Computed values

A Ga atom (bonded to 4 O; 3.85 Å from the defect) at interstitial H (charge -1; as H on metal; nearest metals Ga at 1.6 Å, Ga at 1.6 Å, Ga at 2.9 Å, Ga at 3.0 Å and Ga at 3.3 Å) in amorphous Ga-Zn oxide (Ga:Zn = 5:1) was studied in r2SCAN (remark: such values missed their lab check; a learned potential made the glass; usually not the lowest form at this charge), where its C_Q (e²qQ/h) of ⁷¹Ga equals 32.7 MHz and its asymmetry parameter of the nuclear quadrupole interaction equals 0.39. A Ga atom (bonded to 4 O; 3.22 Å from the defect) at interstitial H (charge +1; as a hydroxyl; nearest metals Zn at 2.3 Å, In at 2.6 Å, Ga at 2.8 Å, Zn at 2.9 Å and Ga at 2.9 Å) in amorphous In-Ga-Zn-O (In:Ga:Zn = 1:3:2) was studied in r2SCAN (remark: such values missed their lab check; a learned potential made the glass; includes a lasting rearrangement of the glass), where its C_Q (e²qQ/h) of ⁷¹Ga equals 21.3 MHz and its asymmetry parameter of the nuclear quadrupole interaction equals 0.30. A Ga atom (bonded to 5 O; 3.87 Å from the defect) at an O vacancy holding two H (charge 0; as two H on metals; the missing O was bonded to 1 In, 1 Ga and 2 Zn; nearest metals Zn at 1.9 Å, Zn at 2.0 Å, In at 2.2 Å, Ga at 2.3 Å and Ga at 3.6 Å) in amorphous In-Ga-Zn oxide (In:Ga:Zn = 1:4:1) was studied in LAK on r2SCAN geometries (remark: such values missed their lab check; a learned potential made the glass; includes a lasting rearrangement of the glass), where its C_Q (e²qQ/h) of ⁷¹Ga equals 14.5 MHz. Within LAK on r2SCAN geometries, a Ga atom (bonded to 3 O; to 4 O without the defect; 1.54 Å from the defect) at an O vacancy with one H 3.9 Å away (charge -1; as H on metal; the missing O was bonded to 3 Ga; the metals nearest to the vacant site are Ga at 1.3 Å, Ga at 1.5 Å, Zn at 1.8 Å, Zn at 3.2 Å and Zn at 3.3 Å) in amorphous Ga-Zn mixed oxide with a molar Ga-to-Zn ratio of 1:1 (remark: such values missed their lab check; a learned potential made the glass; metals trap two of the electrons) is found to have a C_Q (e²qQ/h) of ⁷¹Ga of 10.7 MHz. Within LAK on r2SCAN geometries, a Ga atom (bonded to 3 O and 1 H; to 4 O without the defect; 1.52 Å from the defect) at an O vacancy holding one H (charge +1; as H on metal; the missing O was bonded to 3 Ga; nearest metals Ga at 1.5 Å, Ga at 1.9 Å, Ga at 3.4 Å, Ga at 3.6 Å and Ga at 3.6 Å) in amorphous In-Ga mixed oxide with a molar In-to-Ga ratio of 1:5 (remark: such values missed their lab check; a learned potential made the glass; includes a lasting rearrangement of the glass) is found to have a C_Q (e²qQ/h) of ⁷¹Ga of -32.6 MHz. A Ga atom (bonded to 4 O; to 5 O without the defect; 3.93 Å from the defect) at interstitial H (charge -1; as H on metal; nearest metals In at 1.8 Å, Zn at 1.9 Å, Ga at 2.3 Å, In at 2.6 Å and In at 3.5 Å) in amorphous In-Ga-Zn-O (In:Ga:Zn = 2:3:1) was studied in r2SCAN (remark: such values missed their lab check; a learned potential made the glass; usually not the lowest form at this charge; includes a lasting rearrangement of the glass), where its C_Q (e²qQ/h) of ⁷¹Ga equals 20.1 MHz and its asymmetry parameter of the nuclear quadrupole interaction equals 0.38. A Ga atom (bonded to 5 O; 2.44 Å from the defect) at interstitial H (charge +1; as a hydroxyl; nearest metals Zn at 2.3 Å, Ga at 2.4 Å, Zn at 2.8 Å, Ga at 3.0 Å and Ga at 3.1 Å) in amorphous Ga-Zn mixed oxide with a molar Ga-to-Zn ratio of 2:1 was studied in HSE06 on r2SCAN geometries (remark: such values missed their lab check; a learned potential made the glass), where its C_Q (e²qQ/h) of ⁷¹Ga equals -11.4 MHz. Within r2SCAN with semicore states, a Ga atom (bonded to 5 O at 1.83 to 2.00 Å) in amorphous In-Ga oxide (In:Ga = 1:2) (defect-free, quenched sample 4) (remark: such values missed their lab check; a learned potential made the glass) is found to have a C_Q (e²qQ/h) of ⁷¹Ga of -14.8 MHz. Within LAK on r2SCAN geometries, a Ga atom (bonded to 4 O; 3.39 Å from the defect) at interstitial H (charge +1; as a hydroxyl; nearest metals Ga at 2.4 Å, Ga at 2.7 Å, Ga at 3.1 Å, Ga at 3.3 Å and Ga at 3.3 Å) in amorphous Ga2O3 (remark: such values missed their lab check; a learned potential made the glass) is found to have a C_Q (e²qQ/h) of ⁷¹Ga of 18.0 MHz. Within LAK on r2SCAN geometries, a Ga atom (bonded to 4 O; 3.57 Å from the defect) at an O vacancy holding one H (charge -1; as H on metal; the missing O was bonded to 2 Ga and 1 Zn; nearest metals Ga at 1.4 Å, Ga at 1.6 Å, Zn at 1.7 Å, Zn at 3.2 Å and Zn at 3.3 Å) in amorphous Ga-Zn mixed oxide with a molar Ga-to-Zn ratio of 1:5 (remark: such values missed their lab check; a learned potential made the glass; it may ionize in a larger cell; metals trap two of the electrons, and in HSE06 such forms are almost never as stable as charge +1) is found to have a C_Q (e²qQ/h) of ⁷¹Ga of 27.0 MHz. A Ga atom (bonded to 4 O; 3.55 Å from the defect) at interstitial H (charge -1; as a hydroxyl; nearest metals Ga at 2.4 Å, Zn at 2.6 Å, In at 3.0 Å, Ga at 3.1 Å and Ga at 3.5 Å) in amorphous In-Ga-Zn-O (In:Ga:Zn = 1:2:1) was studied in r2SCAN (remark: such values missed their lab check; a learned potential made the glass; it may ionize in a larger cell; metals trap two of the electrons, and in HSE06 such forms are almost never as stable as charge +1; the sign means little, as η is near 1), where its C_Q (e²qQ/h) of ⁷¹Ga equals 11.7 MHz and its asymmetry parameter of the nuclear quadrupole interaction equals 0.90. Within HSE06 on r2SCAN geometries, a Ga atom (with a share of the trapped electrons; neighbours O at 1.84, 1.91 and 1.96 Å; nearest metal Ga at 2.54 Å; 3.81 Å from the defect) at an O vacancy holding one H (charge -1; as H on metal; the missing O was bonded to 2 In and 2 Ga; nearest metals Ga at 1.7 Å, Ga at 1.9 Å, In at 2.9 Å, In at 3.4 Å and In at 3.4 Å) in amorphous In-Ga-Zn oxide (In:Ga:Zn = 3:2:1) (remark: such values missed their lab check; a learned potential made the glass; it may ionize in a larger cell; metals trap two of the electrons, and in HSE06 such forms are almost never as stable as charge +1; includes a lasting rearrangement of the glass) is found to have a C_Q (e²qQ/h) of ⁷¹Ga of 15.5 MHz and an asymmetry parameter of the nuclear quadrupole interaction of 0.69. Within r2SCAN, a Ga atom (bonded to 5 O; 3.30 Å from the defect) at interstitial H (charge -1; as a hydroxyl; nearest metals Zn at 2.3 Å, Zn at 2.5 Å, Zn at 2.5 Å, Zn at 2.6 Å and Zn at 2.9 Å) in amorphous In-Ga-Zn oxide (In:Ga:Zn = 1:1:4) (remark: such values missed their lab check; a learned potential made the glass; metals trap two of the electrons, and in HSE06 such forms are almost never as stable as charge +1; includes a lasting rearrangement of the glass) is found to have a C_Q (e²qQ/h) of ⁷¹Ga of 17.6 MHz and an asymmetry parameter of the nuclear quadrupole interaction of 0.46. Within LAK on r2SCAN geometries, a Ga atom (bonded to 4 O at 1.82 to 1.88 Å) in amorphous In-Ga mixed oxide with a molar In-to-Ga ratio of 1:1 (no defects, quench #7) (remark: such values missed their lab check; a learned potential made the glass) is found to have a C_Q (e²qQ/h) of ⁷¹Ga of 10.4 MHz. A Ga atom (bonded to 4 O; 3.97 Å from the defect) at an O vacancy with one H 2.9 Å away (charge -1; as H on metal; the missing O was bonded to 1 Ga and 2 Zn; the metals nearest to the vacant site are Ga at 1.5 Å, Zn at 1.7 Å, Zn at 1.8 Å, Zn at 2.7 Å and Ga at 3.3 Å) in amorphous In-Ga-Zn-O (In:Ga:Zn = 1:3:6) was studied in LAK on r2SCAN geometries (remark: such values missed their lab check; a learned potential made the glass; metals trap two of the electrons, and in HSE06 such forms are almost never as stable as charge +1), where its C_Q (e²qQ/h) of ⁷¹Ga equals -16.9 MHz. A Ga atom (neighbours O at 1.83, 1.87, 1.88 and 1.88 Å; nearest metal In at 3.07 Å; 2.28 Å from the defect) at an O vacancy (charge +2; the missing O was bonded to 2 In and 2 Ga; nearest metals Ga at 2.3 Å, Ga at 2.3 Å, In at 2.4 Å, In at 2.4 Å and In at 3.6 Å) in amorphous In-Ga oxide (In:Ga = 2:1) was studied in HSE06 on r2SCAN geometries (remark: such values missed their lab check; a learned potential made the glass; the sign means little, as η is near 1), where its C_Q (e²qQ/h) of ⁷¹Ga equals 19.4 MHz and its asymmetry parameter of the nuclear quadrupole interaction equals 0.93.